Computed values

Q: What does ωB97M-V//ωB97X-D3(BJ) give for the gas-phase ion-pair formation e⁻ + c-C4H2F4 → C4H2F3⁺ (SMILES F[C]1C=CC1(F)F) + F⁻ + e⁻ (parent molecule: 3,3,4,4-tetrafluorocyclobutene) (remark: not checked against measurements)?
A: The thermodynamic threshold (T = 0 K) is 9.41 eV.

Task: estimate the DFT (r2SCAN) result for oxygen interstitial in a-InGaZnO₄ (charge -2, as an oxide ion, with O bonded to Zn at 1.93 Å, Ga at 1.95 Å, In at 2.10 Å, Zn at 2.10 Å) (remark: a learned potential made the glass).
Answer: highest defect-mode frequency in the harmonic, fixed-host approximation 576 cm^-1 and net charge on that O (Bader partitioning) -1.30 e

Task: estimate the DD-r2SCAN result for a pair made of an interstitial hydrogen atom and an oxygen interstitial in quartz (SiO₂) in #154 (most stable configuration of each charge state) (remark: not checked against measurements).
Answer: lowest principal value of the force dipole tensor at defect charge q = -1, Fermi level at the top of the valence band (positive when it dilates the crystal) 1.2 eV, second-largest principal value of the elastic dipole tensor P_ij at q = -1 with the Fermi level at the valence band edge (positive sign for expansion) 6.1 eV and highest principal component of the elastic dipole tensor, P_max (charge state -1, Fermi level at the valence band maximum, positive for expansion of the host) 7.8 eV

Q: What does DFT (PBEsol) give for the band of the Ge-H stretch of GeH bonded to three Si (one mode per cell) at the reacting site before the step BH3(g) + H* → BH2* + H2(g) (at a surface Ge atom next to Si) on (2×1) phase of H-covered Si(001) (2.4 nm² supercell)?
A: The average bond length for the stretching mode is 1.546 Å.

Q: What does hybrid DFT (HSE06) give for a near-interface O vacancy with added NH, for a-HfO₂ on a-InGaZn₄O₇ (0.6 Å into the a-InGaZn₄O₇ from interface 1) (remark: one site in one model; shallow levels aren't counted; the passivant doesn't stay bonded at the defect; includes a wider rearrangement of the stack)?
A: The thermodynamically stable charge state with E_F at the valence band maximum of amorphous InGaZn₄O₇ is 4 e and the most stable charge state when E_F lies at the CBM of a-InGaZn₄O₇ is 0.00 e.

Task: estimate the transition-state theory on r2SCAN+rVV10 result for the reaction [C5H6O2]H* + HfCl4 → [C5H6O2]HfCl3* + HCl at a full inhibitor layer of acetylacetone (enol) (bound by Hacac → C5H7O2* + ½ H2; 2.4 per nm²) on bare Pt(111) (1.67 nm² cell, gas at 10 Pa) (remark: not checked against measurements; with estimated vibrations).
Answer: log10 of the net rate per site in s⁻¹ at 150 °C, for this reaction in the absence of competing ones 3.6, log10 of the net rate per site in s⁻¹ at 250 °C, for this reaction in the absence of competing ones 3.4 and log10 of the net rate per site in s⁻¹ at 350 °C, for this reaction in the absence of competing ones 2.9

Task: estimate the DFT (LDA) result for perovskite BiAlO3 (stress-free, space group R3c, pseudocubic axes a ≤ b ≤ c, single domain at 0 K and fixed strain) (remark: not checked against measurements; the cell is polar, so this may be a frozen ferroelectric's response).
Answer: static relative permittivity ε_r (lowest principal value) 34.9, intermediate principal static dielectric constant 64.3 and largest eigenvalue of the static dielectric tensor 64.6

Q: What does r2SCAN+rVV10//rev-vdW-DF2 give for the reaction Rh(acac)(CO)2(g) + 5/2 H2(g) → Rh(s) + 4 CO(g) + 3 CH4(g) (acac: acetylacetonate) (remark: this method missed its lab check, putting depositions too far uphill)?
A: The ΔE_elec of reaction is 1.31 eV, the reaction Gibbs energy at 200 °C with all gaseous species at partial pressures of 1 bar is -1.31 eV, the reaction Gibbs energy at 300 °C with all gaseous species at partial pressures of 1 bar is -1.86 eV and the reaction Gibbs energy at 400 °C with all gaseous species at partial pressures of 1 bar is -2.39 eV.

Q: What does r2SCAN ΔSCF on r2SCAN+rVV10 geometries give for a surface Ir atom (bonded to 9 Ir; level with the surface's top heavy atom; one of 16 alike) of bare Ir(111)?
A: The iridium 4f7/2 electron binding energy below the Fermi level after calibration against a single experimental peak is 60.34 eV, the Ir 4f7/2 binding energy shift relative to the substrate peak is -0.47 eV, the Ir 4f7/2 BE shift from the substrate line (initial-state part only) is -0.46 eV and the screening component of the substrate-referenced iridium 4f7/2 binding-energy shift is -0.01 eV.

Task: estimate the DFT (r2SCAN) result for monoclinic ZrO₂ (P21/c) alloyed with Al and Ta at 12.5% and 12.5% of the metal sites, respectively (0 GPa, Zr₂₄Al₄Ta₄O₆₄ quasirandom supercell, single configuration) (remark: not checked against measurements).
Answer: energy difference from the polar Pca2_1 phase, E − E(Pca2_1) -51.4 meV per formula unit

Q: What does CCSD(T)//PBE0-D3(BJ) give for the gas-phase reaction InH2(NMe2) → InH(NMe2) + H (remark: not checked against measurements)?
A: The BDE_298 is 304.1 kJ mol⁻¹.

Q: What does rev-vdW-DF2 give for adsorbed CH₂OH on Hf/N-terminated HfN(100) (remark: this method missed its lab check; the program warned about an electronic state)?
A: The E_f [CH₄(g)/H₂O(g)/H₂(g) reference] is 0.43 eV.

Q: What does DFT (r2SCAN) give for off-center N_Si in PdSi in #62?
A: The point-defect relaxation volume from a 192-site supercell calculation is 0.4 Å³, the shortest defect–Si distance is 1.74 Å, the displacement of the N defect atom from its site center is 1.06 Å and the Q_Bader(N), defect atom is -1.93 e.

Task: estimate the DFT (r2SCAN) result for GaN in P63mc (wurtzite structure, in compression along [2-1-10], other stresses relaxed) (remark: past the first instability in r2SCAN).
Answer: lateral strain ε_lat normal to the plane containing the load axis and [0001] at 26.8% longitudinal compressive strain 8.1 % and lateral strain ε_lat normal to the plane containing the load axis and [0001] at 27.4% longitudinal compressive strain 8.5 %

Q: What does PBEsol ΔSCF on r2SCAN+rVV10 geometries give for a C atom (bonded to 2 H and 2 C) of intact adsorbed Si(nPr)Cl3 on hydroxylated monoclinic HfO2(-111), with 2.3 terminal OH and 2.3 bridging OH per nm² (coverage 0.76 per nm²) (remark: its lab check passed, but had no case like this; at best metastable, as a reacted form is lower)?
A: The binding energy E_b of the carbon 1s level with respect to the vacuum level of the surface without adsorbates (calibrated to one measured line) is 290.04 eV.

Q: What does detailed balance with unit sticking on r2SCAN+rVV10//rev-vdW-DF2 give for CH₃CH(CH₃)CH₃ adsorbed on Al-terminated theta-CuAl₂(001) (remark: the same calculation in rev-vdW-DF2 missed its lab check on binding energies)?
A: The log10(k_d/s⁻¹) for desorption at 200 °C is 12.0, the log10(k_d/s⁻¹) for desorption at 300 °C is 12.4 and the log10(k_d/s⁻¹) for desorption at 400 °C is 12.7.

Q: What does DFT (r2SCAN) give for a tungsten atom occupying a tantalum lattice site in anosovite-type Ta₃N₅ (8f site, 6-fold N coordination, ⟨d⟩ = 2.09 Å)?
A: The no. of unpaired electrons for defect charge +1 is 0.0, the no. of unpaired electrons for defect charge 0 is 1 and the local magnetic moment on the W atom in charge state 0, within its PAW sphere is 0.49 Bohr magnetons.

Q: What does scalar-relativistic r2SCAN give for a pair of neutral Ge and Sb atoms in vacuum (minimum-energy electronic state among those found)?
A: The energy of the highest occupied orbital at an internuclear distance of 2.2 Å is -5.79 eV.

Task: estimate the ωB97M-V//r2SCAN+rVV10 result for N₂O on AlN(0001) with 75% of top Al sites capped by NH₂ and 25% by NH₃ (1.00 intact molecules per nm²) (remark: not checked against measurements; the slab has an unscreened polarization field).
Answer: ΔE_ads (negative means binding) -0.22 eV

Q: What does B3LYP-D4/C-PCM give for the third transition state in the aqueous cleavage of the Si-N bond of Si(NH2)3-NH2 (a cluster model of silicon nitride) by HF with acetic acid (3 further explicit waters, etchant at 1 mol/L, its parts already together, associative path; at this point: Si-O forms)?
A: The Si–N distance to the leaving group is 1.934 Å, the imag. freq. (abs. value) is 54 cm^-1, the Si-O distance (forming bond) is 2.880 Å and the angle θ between the incipient bond and the bond to the leaving group (LG) is 83 deg.

Q: What does rev-vdW-DF2//r2SCAN+rVV10 give for the ligand transfer F* + HCOOH → HCOO* + HF, which hands HCOO to a top Al atom (originally bonded to 5 F) on fivefold-coordinated site on the α-AlF₃ (011̄2) surface (surface unit cell of 1.92 nm²) (remark: r2SCAN+rVV10 missed its lab check on barriers; a lower path may exist)?
A: The barrier height measured from the adsorbed state is 1.66 eV, the ΔE_TS (relative to the separated reactants) is -0.23 eV and the transition-state energy relative to the adsorbed products is 1.57 eV.

Q: What does LAK on r2SCAN geometries give for a Ga atom (bonded to 5 O at 1.86 to 2.00 Å) in a-Ga-Zn-O (cation ratio Ga:Zn = 5:1) (melt-quench model no. 2, without defects) (remark: such values missed their lab check; a learned potential made the glass)?
A: The ⁷¹Ga NMR quadrupolar coupling parameter C_Q is 6.0 MHz.

Task: estimate the PBEsol ΔSCF on r2SCAN+rVV10 geometries result for a C atom (bonded to O and Ru) of intact adsorbed tricarbonyl(1,3-cyclohexadiene)ruthenium on bare Cu(111) (coverage 1.14 per nm²) (remark: not checked against measurements; at best metastable, as a reacted form is lower).
Answer: core-level C 1s binding-energy shift (relative to C bonded to O and Ru in gaseous Ru(chd)(CO)3, after adding the adsorbate-free surface's work function) -1.42 eV

Q: What does hybrid DFT (HSE06) give for a technetium atom occupying a silicon lattice site in 4H-SiC (most stable configuration of each charge state) (remark: not checked against measurements)?
A: The formation energy change ΔE_form of the defect in charge state 0 for a -1.5% hydrostatic change in cell volume is 134 meV, the formation energy change ΔE_form of the defect in charge state 0 for a +1.5% hydrostatic change in cell volume is -130 meV, the formation energy at -2% (001) biaxial strain relative to the unstrained crystal, q = 0 is 367 meV, the formation energy at +2% (001) biaxial strain relative to the unstrained crystal, q = 0 is -366 meV, the strain-induced shift in formation energy for the lowest-energy defect orientation, uniaxial stress along [100], -1% strain, q = 0 is 56 meV and the strain-induced shift in formation energy for the lowest-energy defect orientation, uniaxial stress along [100], +1% strain, q = 0 is -83 meV.